Calculated properties

Compound & Space group & Method & Result \\
\hline
Ba3Si2 & P43212 & r²SCAN + spin-orbit coupling & valence spin splitting 5 meV; conduction spin splitting 5 meV \\
calcium rhodium iridium phosphide (Ca2Rh3IrP4) & P-4m2 & r²SCAN & field gradient Vzz (Ca) 0.31 ×10²¹ V/m²; field gradient's asymmetry (Ca) 0.71; quadrupole coupling size (Ca) 0.304 MHz; highest NQR line (Ca) 0.062 MHz \\
Cs(NO3)2 & C2/c & r²SCAN & energy of formation -0.6 eV/atom \\
CsTl4Sb2 & Cmmm & r²SCAN+rVV10 & permittivity at 633 nm (ε1) -5.1; permittivity at 633 nm (ε2) 21 \\
Hf2NiRu & P4/mmm & r²SCAN & plasma frequency 3.44 eV; rms Fermi velocity 3.54 ×10⁵ m/s; resistivity times mean free path 16.8 ×10⁻¹⁶ Ω m²; lowest plasma frequency 3.10 eV; highest plasma frequency 4.04 eV; resistivity times mean free path along best axis 12.5 ×10⁻¹⁶ Ω m² \\
TlBaBr3 & Cmcm & r²SCAN+rVV10 shifted to the HSE06 gap & refractive index at long wavelengths 1.91; electronic permittivity 3.64; refractive index at 589 nm 1.96; birefringence at long wavelengths 0.060; birefringence at 589 nm 0.067; Abbe number 23 \\
RuOCl2 & Immm & r²SCAN+rVV10 & bulk modulus 55 GPa \\
MnIn2Se3S & P1 & HSE & theoretical band gap 2.1 eV \\